Simulation summary

According to SevenNet-0 (machine-learned potential), trigonal GaAlN₂ (space group No. 156) (P3m1 order with 12% unlike pairs) has a formation energy from the elements of -0.98 eV per atom.
At the DFT (PBE) level, tetragonal EuHfO₂Cl₂ (space group No. 99) shows a magnetic moment per atom of 1.16 μB per atom.
According to DFT (PBE), LiAgCO3 (space group Pm) has a unit-cell edge length a of 3.316 angstrom, a b-axis lattice constant of 9.408 angstrom, a lattice constant c of 4.961 angstrom, a density of 3.840 g/cm^3, an average nearest-neighbour interatomic distance of 1.543 angstrom and a cell angle beta (conventional cell) of 102.3 deg.
At the DFT (PBE) level, monoclinic HfTiO₄ (space group No. 4) (-1% uniaxial strain along [100]) shows a longest center-to-vertex distance in the Ti coordination polyhedron of 2.242 angstrom and an average strain perpendicular to the loading direction of 0.237 %.
At the DFT (r2SCAN) level, rhombohedral Na₂TaNbO₆ (space group No. 148) (remark: doubtful: two programs disagree under PBEsol) shows a directional harmonic mean hole mass ⟨1/mh*⟩⁻¹ of 3.571 m_0.
At the DFT (PBE) level, trigonal GaAlP₂ (space group No. 156) (+2% uniaxial strain along [1-100]) shows a volume of 21.3 Å³/atom.
According to PET-OMat-S (machine-learned potential), tetragonal SrCd₂Ag (space group No. 123) has a formation energy from the elements of -0.18 eV per atom.
At the rev-vdW-DF2 level, WMoTe4 (space group P-6m2) (+2% biaxial strain in the (0001) plane) shows a unit-cell edge length a of 3.606 angstrom, a lattice constant c of 13.95 angstrom, a density of 8.355 g/cm^3, an average nearest-neighbour interatomic distance of 2.747 angstrom, a smallest first-neighbour distance of tungsten of 2.749 angstrom and a longest center-to-vertex distance in the W coordination polyhedron of 2.749 angstrom.
According to GLLB-SC, ferroelectric LiNbO₃ (-1.5% biaxial strain in the (11-20) plane) (remark: doubtful) has an electron effective mass of 1.54 m_0.
At the HSE06@PBE level, Mo4S7Se (space group P3m1) (-4.5% biaxial strain in the (0001) plane) shows a calculated minimum direct energy gap of 1.992 eV.
At the DFT (r2SCAN) level, hexagonal MoReS₄ (space group No. 187) shows a magnetic moment per atom of 0.16 μB per atom.
At the DFT (PBEsol) level, rhombohedral Cr₃FeO₆ (space group No. 146) (-3% biaxial strain in the (0001) plane, other dimensions held) shows a magnetic moment per atom of 0.20 μB per atom.
At the DFT (PBE) level, tetragonal TaNbRu₆ (space group No. 123) (remark: doubtful: it includes the strain energy of another functional's geometry) shows a formation energy from the elements of -0.16 eV per atom.
At the MACE-MPA-0 (machine-learned potential) level, tetragonal ZrOS (-2.4% biaxial strain in the (110) plane) shows a strain energy of 16.90 meV/atom and a mean biaxial stress (tension positive) of -8.487 GPa.
At the DFT (r2SCAN) level, rhombohedral Cd₂Zn₃S₃Se₂ (space group No. 160) (+3% uniaxial strain along [0001], other dimensions held) shows a strain energy of 7.148 meV/atom and a uniaxial stress σ (positive in tension) of 3.467 GPa.
At the DFT (r2SCAN) level, trigonal CdHgZn₂S₄ (space group No. 156) (P3m1 order with 30% unlike pairs) shows a formation energy from the elements of -0.70 eV per atom.